[B3LYP-D4/C-PCM] H₃O⁺-assisted Si–O bond cleavage by HF in the low-k organosilicate cluster model Si(CH₃)(OH)₂-OSi(OH)₃ in aqueous solution, associative reaction path, 1 M etchant as a preformed complex, 3 added explicit waters (remark: this method missed its lab check): Gibbs free energy rise ΔG (25 °C, between the two barrier-defining points of ωB97M-V) = 48.9 kJ mol⁻¹
[B3LYP-D4/C-PCM] wet-etch step in which aqueous H₂PO₄⁻ breaks the In-O bond of the In₂O₃ cluster model In(OH)₂(H₂O)-OIn(OH)₂(H₂O), 3 added explicit waters, c(etchant) = 1 mol/L, via initial addition of the new group to the metal (remark: this method missed its lab check; the metal has fewer neighbors than in many solids, so may react far more easily than its film; the metal may hold too few waters; ωB97M-V's barriers on metals are below measured ones; forms with a further bridge, which can be much lower, were left out): Gibbs free energy rise ΔG (25 °C, between the two barrier-defining points of ωB97M-V) = 44.1 kJ mol⁻¹
[B3LYP-D4/C-PCM] Ge–H bond oxidation by peracetic acid (PAA) in water for the Ge(SiH₃)F₂-H cluster model of SiGe, 3 additional explicit water molecules, 1 M etchant, stepwise oxidation (remark: this method missed its lab check; ωB97M-V's barriers for Ge and SiGe are far above those from measured etch rates): Gibbs free energy rise ΔG (25 °C, between the two barrier-defining points of ωB97M-V) = 107.2 kJ mol⁻¹
[B3LYP-D4/C-PCM] the aqueous cleavage of the Si-O bond of Si(OH)2-O in the ring Si(OH)2O(SiH2O)3 (a cluster model of SiO2) by H3PO4, 3 further explicit waters, etchant at 1 mol/L, associative path (remark: this method missed its lab check): Gibbs free energy rise ΔG (25 °C, between the two barrier-defining points of ωB97M-V) = 72.7 kJ mol⁻¹
[B3LYP-D4/C-PCM] the aqueous cleavage of the Hf-O bond of Hf(OH)3-OAl(OH)2(H2O) (a cluster model of doped or mixed HfO2) by HF with H3O⁺, 3 further explicit waters, etchant at 1 mol/L, its parts already together, a path on which the metal first binds the new group (remark: this method missed its lab check; the metal has fewer neighbors than in many solids, so may react far more easily than its film; the metal may hold too few waters; ωB97M-V's barriers on metals are below measured ones; forms with a further bridge, which can be much lower, were left out): Gibbs free energy rise ΔG (25 °C, between the two barrier-defining points of ωB97M-V) = 44.6 kJ mol⁻¹
[B3LYP-D4/C-PCM] the aqueous cleavage of the Si-O bond of Si(OH)3-OSn(OH)3 (a cluster model of a silicate of Sn) by water (helped by H3PO4), 3 further explicit waters, etchant at 1 mol/L, associative path (remark: this method missed its lab check; the metal has fewer neighbors than in many solids, so may react far more easily than its film; the metal may hold too few waters; forms with a further bridge, which can be much lower, were left out): Gibbs free energy rise ΔG (25 °C, between the two barrier-defining points of ωB97M-V) = 72.8 kJ mol⁻¹
[B3LYP-D4/C-PCM] wet-etch step in which aqueous OH⁻ breaks the Si-N bond of the SiCN cluster model Si(CH₃)(OH)₂-NHSiH₃, associative pathway, 3 additional explicit waters, etchant concentration 1 mol/L (remark: this method missed its lab check; ωB97M-V's Si-N barriers are far below those from measured etch rates): Gibbs free energy rise ΔG (25 °C, between the two barrier-defining points of ωB97M-V) = 82.3 kJ mol⁻¹
[B3LYP-D4/C-PCM] aqueous cleavage of the Si-O bond of Si(OSi(OH)3)2F-OSi(OH)3 (a cluster model of SiO2) by acid hydrolysis with H3O⁺, associative pathway, 3 additional explicit waters, etchant concentration 1 mol/L (remark: this method missed its lab check; probably too high, as the hydronium must stay beside the bond): Gibbs free energy rise ΔG (25 °C, between the two barrier-defining points of ωB97M-V) = 85.6 kJ mol⁻¹
[B3LYP-D4/C-PCM] wet-etch step in which aqueous H₂F₃⁻ breaks the Si-O bond of the SiO₂ cluster model Si(OSiH₃)(OH)₂-OSiH₃, associative pathway, 3 additional explicit waters, etchant concentration 1 mol/L (remark: this method missed its lab check): Gibbs free energy rise ΔG (25 °C, between the two barrier-defining points of ωB97M-V) = 64.5 kJ mol⁻¹
[B3LYP-D4/C-PCM] the aqueous cleavage of the Si-N bond of Si(OH)3-NHSi(OH)3 (a cluster model of silicon nitride) by HF2⁻, 3 further explicit waters, etchant at 1 mol/L, associative path (remark: this method missed its lab check; ωB97M-V's Si-N barriers are far below those from measured etch rates): Gibbs free energy rise ΔG (25 °C, between the two barrier-defining points of ωB97M-V) = 48.1 kJ mol⁻¹
[B3LYP-D4/C-PCM] the aqueous cleavage of the Si-O bond of Si(NH2)2(OH)-OSiH3 (a cluster model of silicon oxynitride) by OH⁻, 3 further explicit waters, etchant at 1 mol/L, associative path (remark: this method missed its lab check): Gibbs free energy rise ΔG (25 °C, between the two barrier-defining points of ωB97M-V) = 72.7 kJ mol⁻¹
[B3LYP-D4/C-PCM] the aqueous cleavage of the Si-F bond of SiH3-F by acid hydrolysis with H3O⁺, 3 further explicit waters, etchant at 1 mol/L, associative path (remark: this method missed its lab check; probably too high, as the hydronium must stay beside the bond): Gibbs free energy rise ΔG (25 °C, between the two barrier-defining points of ωB97M-V) = 73.0 kJ mol⁻¹
[B3LYP-D4/C-PCM] the aqueous cleavage of the Si-Si bond of Si(SiH3)2(OH)-SiH3 (a cluster model of silicon) by F⁻, 1 further explicit water, etchant at 1 mol/L, associative path (remark: this method missed its lab check; B3LYP-D4 and ωB97M-V disagree, so the saddle may be misplaced; with so few waters the separated reactants lie too high, so the etchant seems too reactive): Gibbs free energy rise ΔG (25 °C, between the two barrier-defining points of ωB97M-V) = 60.6 kJ mol⁻¹
[B3LYP-D4/C-PCM] hydrolysis of SiF₃–OSiH₃ (a cluster mimicking SiO₂) at the Si–O bond promoted by HF(aq), associative pathway, 3 additional explicit waters, etchant concentration 1 mol/L (remark: this method missed its lab check): Gibbs free energy rise ΔG (25 °C, between the two barrier-defining points of ωB97M-V) = 46.2 kJ mol⁻¹
[B3LYP-D4/C-PCM] the aqueous cleavage of the Al-O bond of Al(OH)2(H2O)-OAl(OH)2(H2O) (a cluster model of Al2O3) by H2SO4, 3 further explicit waters, etchant at 1 mol/L, its parts already together, a path on which the metal first binds the new group (remark: this method missed its lab check; the metal has fewer neighbors than in many solids, so may react far more easily than its film; the metal may hold too few waters; ωB97M-V's barriers on metals are below measured ones; forms with a further bridge, which can be much lower, were left out): Gibbs free energy rise ΔG (25 °C, between the two barrier-defining points of ωB97M-V) = 63.2 kJ mol⁻¹
[B3LYP-D4/C-PCM] oxidation by aqueous Br₂ of the Si–Si bond in silicon modeled as a Si(OH)₃–SiH₃ cluster, one-step oxidation, [etchant] = 1 M, 3 extra explicit H2O (remark: this method missed its lab check): Gibbs free energy rise ΔG (25 °C, between the two barrier-defining points of ωB97M-V) = 60.0 kJ mol⁻¹
[B3LYP-D4/C-PCM] cleavage by aqueous HF of the Si-O bond of the SiF₂-O unit in cyclic SiF₂O(SiH₂O) (a model cluster for strained SiO₂), associative pathway, 3 additional explicit waters, etchant concentration 1 mol/L (remark: this method missed its lab check; rough, as its top isn't a saddle): Gibbs free energy rise ΔG (25 °C, between the two barrier-defining points of ωB97M-V) = 26.8 kJ mol⁻¹
[B3LYP-D4/C-PCM] aqueous oxidation of the Si-Sb bond of SiH2(OH)-SbH2 (a cluster model of antimony-doped silicon) by HO2⁻, 3 additional explicit water molecules, 1 M etchant, stepwise oxidation (remark: this method missed its lab check): Gibbs free energy rise ΔG (25 °C, between the two barrier-defining points of ωB97M-V) = 43.4 kJ mol⁻¹
[B3LYP-D4/C-PCM] aqueous Si-C scission with HF as the etching species (Si(NH₂)₃-CH₂SiH₃ cluster for SiCN), associative pathway, 3 additional explicit waters, etchant concentration 1 mol/L (remark: this method missed its lab check; probably overstates the barrier, as another protonated group would leave first): Gibbs free energy rise ΔG (25 °C, between the two barrier-defining points of ωB97M-V) = 151.4 kJ mol⁻¹
[B3LYP-D4/C-PCM] Zr-O bond scission by aqueous OH⁻ in Zr(OH)₃-OSi(OH)₃ (a model cluster for Zr silicate), extra explicit H2O: 3, etchant: 1 mol/L, reaction type: hydrolysis (remark: this method missed its lab check; the metal has fewer neighbors than in many solids, so may react far more easily than its film; the metal may hold too few waters; ωB97M-V's barriers on metals are below measured ones; forms with a further bridge, which can be much lower, were left out): Gibbs free energy rise ΔG (25 °C, between the two barrier-defining points of ωB97M-V) = 45.9 kJ mol⁻¹
[B3LYP-D4/C-PCM] aqueous cleavage of the Si-H bond of Si(AsH2)(SiH3)(OH)-H (a cluster model of silicon with arsenic) by HF, associative pathway, 3 additional explicit waters, etchant concentration 1 mol/L (remark: this method missed its lab check): Gibbs free energy rise ΔG (25 °C, between the two barrier-defining points of ωB97M-V) = 74.5 kJ mol⁻¹
[B3LYP-D4/C-PCM] aqueous cleavage of the Si-C bond of Si(OH)3-CH2NH2 (a cluster model of a low-k film, as made or after a plasma) by HF2⁻, associative pathway, 3 additional explicit waters, etchant concentration 1 mol/L (remark: this method missed its lab check; B3LYP-D4 and ωB97M-V disagree, so the saddle may be misplaced): Gibbs free energy rise ΔG (25 °C, between the two barrier-defining points of ωB97M-V) = 134.7 kJ mol⁻¹
[B3LYP-D4/C-PCM] Si-C cleavage by F⁻(aq) in Si(OH)₃-CH(SiH₃)₂ (cluster model for SiC or SiCO), associative pathway, 3 additional explicit waters, etchant concentration 1 mol/L (remark: this method missed its lab check): Gibbs free energy rise ΔG (25 °C, between the two barrier-defining points of ωB97M-V) = 126.5 kJ mol⁻¹
[B3LYP-D4/C-PCM] breaking of the Si-N bond by HF₂⁻(aq) in SiN_x modeled as the cluster Si(NH₂)₂(OH)-NHSiH₃, associative pathway, 3 additional explicit waters, etchant concentration 1 mol/L (remark: this method missed its lab check; probably overstates the barrier, as another protonated group would leave first; ωB97M-V's Si-N barriers are far below those from measured etch rates): Gibbs free energy rise ΔG (25 °C, between the two barrier-defining points of ωB97M-V) = 73.4 kJ mol⁻¹
[B3LYP-D4/C-PCM] acid hydrolysis of the Si–Si bond in the silicon cluster model SiH(SiH₃)(OH)-SiH₃ by H₃O⁺ in aqueous solution, associative pathway, 3 additional explicit waters, etchant concentration 1 mol/L (remark: this method missed its lab check; probably too high, as the hydronium must stay beside the bond): Gibbs free energy rise ΔG (25 °C, between the two barrier-defining points of ωB97M-V) = 168.6 kJ mol⁻¹
[B3LYP-D4/C-PCM] aqueous cleavage of the Si-O bond of Si(OH)2-O in the ring Si(OH)2O(Si(OH)2O)2 (a cluster model of strained SiO2) by F⁻, associative pathway, 3 additional explicit waters, etchant concentration 1 mol/L (remark: this method missed its lab check): Gibbs free energy rise ΔG (25 °C, between the two barrier-defining points of ωB97M-V) = 63.4 kJ mol⁻¹
[B3LYP-D4/C-PCM] wet-etch step in which aqueous HF₂⁻ breaks the Y-O bond of the Y₂O₃ cluster model Y(OH)₂(H₂O)-OY(OH)₂(H₂O), 3 added explicit waters, c(etchant) = 1 mol/L, via initial addition of the new group to the metal (remark: this method missed its lab check; the metal has fewer neighbors than in many solids, so may react far more easily than its film; the metal may hold too few waters; ωB97M-V's barriers on metals are below measured ones; forms with a further bridge, which can be much lower, were left out): Gibbs free energy rise ΔG (25 °C, between the two barrier-defining points of ωB97M-V) = 43.6 kJ mol⁻¹
[B3LYP-D4/C-PCM] aqueous Sc-O scission with H₃PO₄ as the etching species (Sc(OH)F(H₂O)-OSc(OH)₂(H₂O) cluster for Sc₂O₃), 3 added explicit waters, c(etchant) = 1 mol/L, via initial addition of the new group to the metal (remark: this method missed its lab check; rough, as its top isn't a saddle; the metal has fewer neighbors than in many solids, so may react far more easily than its film; the metal may hold too few waters; ωB97M-V's barriers on metals are below measured ones; forms with a further bridge, which can be much lower, were left out): Gibbs free energy rise ΔG (25 °C, between the two barrier-defining points of ωB97M-V) = 21.0 kJ mol⁻¹
[B3LYP-D4/C-PCM] the aqueous oxidation of the Si-Ge bond of SiH(SiH3)2-GeH3 (a cluster model of SiGe) by HO2⁻, 3 further explicit waters, etchant at 1 mol/L, multistep oxidation (remark: this method missed its lab check; ωB97M-V's barriers for Ge and SiGe are far above those from measured etch rates): Gibbs free energy rise ΔG (25 °C, between the two barrier-defining points of ωB97M-V) = 60.9 kJ mol⁻¹
[B3LYP-D4/C-PCM] the aqueous cleavage of the Ga-As bond of Ga(OH)2(H2O)-AsH2 (a cluster model of GaAs) by OH⁻, 2 further explicit waters, etchant at 1 mol/L, hydrolysis (remark: this method missed its lab check; the metal has fewer neighbors than in many solids, so may react far more easily than its film; the metal may hold too few waters; ωB97M-V's barriers on metals are below measured ones): Gibbs free energy rise ΔG (25 °C, between the two barrier-defining points of ωB97M-V) = 108.6 kJ mol⁻¹
[B3LYP-D4/C-PCM] the aqueous oxidation of the Si-C bond of SiF3-CH3 (a cluster model of a low-k organosilicate) by H2SO5, 3 further explicit waters, etchant at 1 mol/L, its parts already together, multistep oxidation (remark: this method missed its lab check; B3LYP-D4 and ωB97M-V disagree, so the saddle may be misplaced): Gibbs free energy rise ΔG (25 °C, between the two barrier-defining points of ωB97M-V) = 124.9 kJ mol⁻¹
[B3LYP-D4/C-PCM] cleavage of the Ge–Ge bond in the Ge cluster model GeF₃-GeH₃ by aqueous HF₂⁻, associative pathway, 3 additional explicit waters, etchant concentration 1 mol/L (remark: this method missed its lab check; B3LYP-D4 and ωB97M-V disagree, so the saddle may be misplaced; ωB97M-V's barriers for Ge and SiGe are far above those from measured etch rates): Gibbs free energy rise ΔG (25 °C, between the two barrier-defining points of ωB97M-V) = 163.7 kJ mol⁻¹